Simulation summary

Compound & Space group & Theory & Result \\
\hline
Ba3InTc2O9 & No. 194 & DFT (r2SCAN) & field gradient Vzz (In) 0.85 ×10²¹ V/m²; field gradient's asymmetry (In) 0.00; quadrupole coupling size (In) 15.9 MHz; highest NQR line (In) 2.65 MHz; field gradient Vzz (Tc) -2.32 ×10²¹ V/m²; field gradient's asymmetry (Tc) 0.00 \\
CaPd3In2 & No. 194 & DFT (r2SCAN) & field gradient Vzz (Ca) -1.02 ×10²¹ V/m²; field gradient's asymmetry (Ca) 0.00; quadrupole coupling size (Ca) 1.00 MHz; highest NQR line (Ca) 0.215 MHz; field gradient Vzz (In) 9.41 ×10²¹ V/m²; field gradient's asymmetry (In) 0.00 \\
Zr3Al3C & No. 227 & DFT (r2SCAN) & field gradient Vzz (Zr) -16.6 ×10²¹ V/m²; field gradient's asymmetry (Zr) 0.06; quadrupole coupling size (Zr) 70.8 MHz; highest NQR line (Zr) 21.2 MHz; field gradient Vzz (C) -0.46 ×10²¹ V/m²; field gradient's asymmetry (C) 0.00 \\
Pd8GaTe2 & No. 12 & DFT (r2SCAN) & field gradient Vzz (Ga) 5.68 ×10²¹ V/m²; field gradient's asymmetry (Ga) 0.59; quadrupole coupling size (Ga) 23.5 MHz; highest NQR line (Ga) 12.4 MHz; field gradient Vzz (Te) 4.20 ×10²¹ V/m²; field gradient's asymmetry (Te) 0.53 \\
CsAgCu2Cl4 & I222 & r2SCAN+rVV10 & field gradient Vzz (Cu) -8.09 ×10²¹ V/m²; field gradient's asymmetry (Cu) 0.11; quadrupole coupling size (Cu) 43.1 MHz; highest NQR line (Cu) 21.6 MHz; field gradient Vzz (Cl) -7.94 ×10²¹ V/m²; field gradient's asymmetry (Cl) 0.96 \\
Ca2AgAl7 & P-4m2 & DFT (r2SCAN) & field gradient Vzz (Ca) 0.94 ×10²¹ V/m²; field gradient's asymmetry (Ca) 0.45; quadrupole coupling size (Ca) 0.932 MHz; highest NQR line (Ca) 0.196 MHz; field gradient Vzz (Ag) -3.54 ×10²¹ V/m²; field gradient's asymmetry (Ag) 0.00 \\
FrSnBr3 & Pm-3m & r2SCAN+rVV10 & field gradient Vzz (Fr) 0.00 ×10²¹ V/m²; field gradient Vzz (Sn) 0.00 ×10²¹ V/m²; field gradient Vzz (Br) 23.2 ×10²¹ V/m²; field gradient's asymmetry (Br) 0.00; quadrupole coupling size (Br) 173 MHz; highest NQR line (Br) 86.4 MHz \\
Li4SrCu3F12 & No. 204 & r2SCAN+U & field gradient Vzz (Li) 0.066 ×10²¹ V/m²; field gradient's asymmetry (Li) 0.00; quadrupole coupling size (Li) 0.064 MHz; highest NQR line (Li) 0.032 MHz; field gradient Vzz (Sr) 0.00 ×10²¹ V/m²; field gradient Vzz (Cu) -16.2 ×10²¹ V/m² \\
Hf2Zn & No. 139 & DFT (r2SCAN) & field gradient Vzz (Hf) 1.60 ×10²¹ V/m²; field gradient's asymmetry (Hf) 0.00; quadrupole coupling size (Hf) 130 MHz; highest NQR line (Hf) 27.9 MHz; field gradient Vzz (Zn) -1.22 ×10²¹ V/m²; field gradient's asymmetry (Zn) 0.00 \\
FeCo14Zn & No. 38 & DFT (r2SCAN) & field gradient Vzz (Fe) 2.45 ×10²¹ V/m²; field gradient's asymmetry (Fe) 0.10; field gradient Vzz (Zn) 0.64 ×10²¹ V/m²; field gradient's asymmetry (Zn) 0.24; quadrupole coupling size (Zn) 1.89 MHz; highest NQR line (Zn) 0.560 MHz \\
TiCoPt2 & No. 123 & DFT (r2SCAN) & field gradient Vzz (Ti) -0.82 ×10²¹ V/m²; field gradient's asymmetry (Ti) 0.00; quadrupole coupling size (Ti) 4.91 MHz; highest NQR line (Ti) 1.05 MHz; field gradient Vzz (Co) 1.83 ×10²¹ V/m²; field gradient's asymmetry (Co) 0.00 \\
AgZnPS4 & No. 33 & DFT (r2SCAN) & field gradient Vzz (Ag) 4.17 ×10²¹ V/m²; field gradient's asymmetry (Ag) 0.29; field gradient Vzz (Zn) -1.57 ×10²¹ V/m²; field gradient's asymmetry (Zn) 0.72; quadrupole coupling size (Zn) 4.63 MHz; highest NQR line (Zn) 1.28 MHz \\
SrMnSbF & No. 129 & DFT (r2SCAN) & field gradient Vzz (Sr) 2.89 ×10²¹ V/m²; field gradient's asymmetry (Sr) 0.00; quadrupole coupling size (Sr) 21.3 MHz; highest NQR line (Sr) 3.55 MHz; field gradient Vzz (Mn) 0.98 ×10²¹ V/m²; field gradient's asymmetry (Mn) 0.00 \\
Sr2Ru3O8 & No. 12 & DFT (r2SCAN) & field gradient Vzz (Sr) -5.44 ×10²¹ V/m²; field gradient's asymmetry (Sr) 0.50; quadrupole coupling size (Sr) 40.1 MHz; highest NQR line (Sr) 6.55 MHz \\
HfTa2B4 & Immm & DFT (r2SCAN) & field gradient Vzz (Hf) 7.24 ×10²¹ V/m²; field gradient's asymmetry (Hf) 0.00; quadrupole coupling size (Hf) 590 MHz; highest NQR line (Hf) 126 MHz; field gradient Vzz (Ta) 9.64 ×10²¹ V/m²; field gradient's asymmetry (Ta) 0.09 \\
CoPd12In3 & No. 123 & DFT (r2SCAN) & field gradient Vzz (Co) 1.81 ×10²¹ V/m²; field gradient's asymmetry (Co) 0.00; quadrupole coupling size (Co) 18.4 MHz; highest NQR line (Co) 3.94 MHz \\